r²SCAN gives AgWO₃ (Pm-3m) a magnetization M of 0.00 μ_B/atom. r²SCAN predicts that A15 Nb3Os (Pm-3n) has a magnetization M of 0.00 μ_B/atom.